Simulation summary

With DD-PBE0, we obtain for an O vacancy in amorphous InGaZnO4 (cooled at 3 K/ps) (mean over samples, Fermi level at the conduction band minimum, against ½O2) (remark: a learned potential made the glass; not checked against measurements) an E_f + E_m (lowest formation energy, long-range migration barrier), q = +2 of 4.63 eV.